- MnPtNi2 [R-3m]: DFT-PBE (remark: not the ground state) N(E) within ~0.2 eV of E_F 1.410 states/eV per atom, average Fermi velocity 2.482 10⁵ m/s, spin polarization ratio near the Fermi energy -4.76 %, max. atomic spin moment m_s 2.835 Bohr magnetons
- MgCuPCl [Pmm2], at 6 GPa: PBE+D3 N(E) within ~0.2 eV of E_F 0.211 states/eV per atom, average Fermi velocity 5.067 10⁵ m/s
- RuFeBr₆, freestanding sheet: DFT-PBE N(E) within ~0.2 eV of E_F 0.776 states/eV per atom, spin polarization ratio near the Fermi energy -94.50 %, max. atomic spin moment m_s 3.604 Bohr magnetons
- Cu₃Ni₅ [No. 139]: DFT-PBEsol N(E) within ~0.2 eV of E_F 1.300 states/eV per atom, spin polarization ratio near the Fermi energy -54.21 %, max. atomic spin moment m_s 0.434 Bohr magnetons
- Au₂PdIn [No. 123]: rSCAN N(E) within ~0.2 eV of E_F 0.390 states/eV per atom, average Fermi velocity 7.710 10⁵ m/s
- ZrSnSe₄, freestanding sheet: DFT-PBEsol N(E) within ~0.2 eV of E_F 0.201 states/eV per atom
- ErCoMnSi₂ [No. 119]: DFT-PBEsol (remark: not the ground state) N(E) within ~0.2 eV of E_F 2.382 states/eV per atom, spin polarization ratio near the Fermi energy -82.97 %, max. atomic spin moment m_s 2.549 Bohr magnetons
- PtCuAl4 [P4/mmm]: DFT-r2SCAN (remark: doubtful: the k-mesh, or the interpolation on it, may be too coarse) N(E) within ~0.2 eV of E_F 0.337 states/eV per atom
- WPtS₄ [No. 10], with the lattice vectors of WPtSe₄: r2SCAN+rVV10 N(E) within ~0.2 eV of E_F 0.450 states/eV per atom
- InAgF2Cl2 [P4mm]: DFT-r2SCAN N(E) within ~0.2 eV of E_F 0.180 states/eV per atom
- InBNAs [No. 156]: rev-vdW-DF2 N(E) within ~0.2 eV of E_F 0.404 states/eV per atom
- Pd₄Se [No. 114], -1% equibiaxial strain in (001): DFT-PBEsol N(E) within ~0.2 eV of E_F 0.450 states/eV per atom, total energy per atom referenced to zero strain 1.495 meV atom⁻¹, mean biaxial stress (tension positive) -1.415 GPa
- Zr₄In₂CN [No. 164]: DFT-PBEsol N(E) within ~0.2 eV of E_F 0.349 states/eV per atom
- Ag₃Cu₃Sn₂ [No. 6]: PBE+D3 N(E) within ~0.2 eV of E_F 0.252 states/eV per atom
- Pd₃Bi₂AlI₂ [No. 119], under 1.5 GPa pressure: rev-vdW-DF2 N(E) within ~0.2 eV of E_F 0.357 states/eV per atom
- HgSnSeTe [No. 123], with the lattice vectors of PbSnSeTe: DFT-PBE N(E) within ~0.2 eV of E_F 0.366 states/eV per atom, average Fermi velocity 5.818 10⁵ m/s
- ordered Hf₀.₈Zr₀.₂C [No. 139], -0.75% equibiaxial strain in (001): DFT-PBE N(E) within ~0.2 eV of E_F 0.136 states/eV per atom, total energy per atom referenced to zero strain 2.656 meV atom⁻¹, mean biaxial stress (tension positive) -4.400 GPa
- CuGaC [F-43m]: DFT-r2SCAN N(E) within ~0.2 eV of E_F 0.022 states/eV per atom
- ordered NiGe₀.₅Si₀.₅ [No. 11], +1.6% biaxial strain in (100), no Poisson relaxation: DFT-PBEsol N(E) within ~0.2 eV of E_F 0.311 states/eV per atom
- Sn3Se4Te2 [P-3m1]: DFT-PBE N(E) within ~0.2 eV of E_F 0.257 states/eV per atom
- NiTi₂ [No. 225]: RPBE N(E) within ~0.2 eV of E_F 1.857 states/eV per atom, average Fermi velocity 1.975 10⁵ m/s
- PtNiAl₃ [No. 156]: DFT-PBEsol N(E) within ~0.2 eV of E_F 0.209 states/eV per atom
- TiCd [No. 129]: DFT-r2SCAN N(E) within ~0.2 eV of E_F 0.576 states/eV per atom
- Na4Ca2CS2 [P4/mmm]: DFT-PBE N(E) within ~0.2 eV of E_F 0.975 states/eV per atom, c11 67.29 GPa, c12 25.22 GPa, c13 18.06 GPa, c33 24.68 GPa, c44 16.03 GPa
- Sr₂NbTiO₆ [No. 123], +1.5% equibiaxial strain in (001): DFT-PBE N(E) within ~0.2 eV of E_F 0.206 states/eV per atom
- ordered TaW₀.₅Mo₀.₅P₂ [No. 6]: DFT-PBE N(E) within ~0.2 eV of E_F 0.467 states/eV per atom
- HfP [Fm-3m]: DFT-r2SCAN N(E) within ~0.2 eV of E_F 0.403 states/eV per atom, average Fermi velocity 9.121 10⁵ m/s
- HgB₂CGe [No. 31]: DFT-PBE N(E) within ~0.2 eV of E_F 0.195 states/eV per atom
- ε-Ag3Sn [Pmmn], +4.5% biaxial strain in the (010) plane, other dimensions held: DFT-PBE N(E) within ~0.2 eV of E_F 0.295 states/eV per atom, mean biaxial stress (tension positive) 6.567 GPa
- Al₂B₂N₃P [No. 160]: PBE+D3(BJ) N(E) within ~0.2 eV of E_F 0.065 states/eV per atom
- Ni3AlC [Pm-3m]: DFT (LDA) (remark: doubtful: the average over energy may be far from the value at the Fermi level itself, and can even change the other way) N(E) within ~0.2 eV of E_F 0.409 states/eV per atom
- GeSnSbCl [No. 38]: TPSS N(E) within ~0.2 eV of E_F 0.444 states/eV per atom, average Fermi velocity 6.476 10⁵ m/s